Calculated properties

Compound, Space group, System, Functional, Remark, Result
Ti3NbAs5, "Cm, #8", -, r2SCAN+rVV10, the magnetic order is undecided, maximum magnetic moment on an individual atom 0.22 Bohr magnetons; μ0M 0.01 T; absolute spin polarisation at the Fermi level 2 %; energy gain of the FM state over the most stable alternative spin configuration 2 meV per magnetic atom
TlZn2AuO4, "R-3m, #166", reaction: release_Zn, "the RPA on a reaction (on r2SCAN's orbitals, with some energies from r2SCAN)", with the correction of another form of a product, RPA energy change ΔE on decomposition yielding solid Zn 3.08 eV per Zn atom
BaSiH6, "R-3m, #166", -, r2SCAN meta-GGA, the crystal is unstable, H2 release energy 0.26 eV per molecule
Ta4CuC3, "P63/mmc, #194", -, r2SCAN meta-GGA, -, formation enthalpy -0.50 eV/atom
CPN3, P3, -, r2SCAN+rVV10, the magnetic order is undecided, maximum magnetic moment on an individual atom 0.12 Bohr magnetons; μ0M 0.02 T; absolute spin polarisation at the Fermi level 7 %
TaMnB2, "Pnma, #62", -, r2SCAN meta-GGA, -, maximum magnetic moment on an individual atom 1.55 Bohr magnetons; μ0M 0.00 T; absolute spin polarisation at the Fermi level 0.00 %; energy gain of the FM state over the most stable alternative spin configuration -47 meV per magnetic atom
CrMnAsF, "Pmmn, #59", -, r2SCAN+rVV10, -, V/N 15.0 Å3/atom
Zn3PtO5, P63/mmc, -, r2SCAN meta-GGA, -, formation enthalpy -1.18 eV/atom
Fe2ZnGa, "P4/mmm, #123", -, r2SCAN meta-GGA, -, stabilisation energy of spiral magnetic order with respect to the lowest-energy collinear order 0.0 meV per magnetic atom; magnitude of the spin-spiral wave vector q 0 ° per nm; angular deviation δθ from collinearity for the nearest twisted spin pair in the magnetic spiral 0.00 degrees; proportion of the spin-twist energy penalty cancelled by competing interactions 55 %
LiMn2O3, P-1, -, r2SCAN+U, -, K0 137 GPa
AgZrO3, "P-1, #2", -, r2SCAN meta-GGA, -, net spin moment 0.00 μB per atom
CoNiGe, "P63/mmc, #194", -, r2SCAN meta-GGA, -, K0 181 GPa